Crystal  Space group  System  Theory  Remark  Principal component of A(¹⁷O) with the smallest absolute value [MHz]  Principal component of A(¹⁷O) with the second-largest magnitude [MHz]  ¹⁷O A-tensor eigenvalue of largest magnitude [MHz]  Core spin-polarisation contribution to A_iso(¹⁷O) [MHz]
orthorhombic HfO2 (hafnium oxide)  Pca21  vacancy-magnesium pair (VO–MgHf), charge +1, spin 1/2, on the O site with 3 Hf at a mean 2.10 Å, about C1 symmetry, nucleus: O with 3 Hf at 2.04 to 2.23 Å, 2.56 Å from the atom with the most spin  DFT-HSE06  this charge is never the stable one; the electron may be partly the host's own  -0.69  -0.93  -44.2  12.1